Boltzmann equation in r2SCAN+rVV10 run on ordered MgTe0.75S0.25 (space group P-4m2, No. 115) finished: fraction of the phonon thermal conductivity carried by interband tunneling at room temperature (r2SCAN BTE) = 0.99 %, anisotropy factor κ_lat(max)/κ_lat(min) at room temperature from the BTE with the r2SCAN meta-GGA = 1.42, 300 K lattice thermal conductivity (LTC) in the lowest-κ direction from r2SCAN Boltzmann transport calculations = 6.17 W/mK, mean fractional phonon linewidth at room temperature from r²SCAN Boltzmann transport calculations = 0.92 %, isotropic average of the lattice thermal conductivity tensor at room temperature (Boltzmann transport, r2SCAN meta-GGA) = 7.90 W/mK, r²SCAN+rVV10 κl,avg at room temperature and grain size d = 20 nm = 2.15 W/mK
Boltzmann equation in r2SCAN+rVV10 run on Bi2TeS2 (space group R-3m) finished: fraction of the phonon thermal conductivity carried by interband tunneling at room temperature (r2SCAN BTE) = 8.46 %, anisotropy factor κ_lat(max)/κ_lat(min) at room temperature from the BTE with the r2SCAN meta-GGA = 3.26, 300 K lattice thermal conductivity (LTC) in the lowest-κ direction from r2SCAN Boltzmann transport calculations = 0.73 W/mK, mean fractional phonon linewidth at room temperature from r²SCAN Boltzmann transport calculations = 4.53 %, isotropic average of the lattice thermal conductivity tensor at room temperature (Boltzmann transport, r2SCAN meta-GGA) = 1.83 W/mK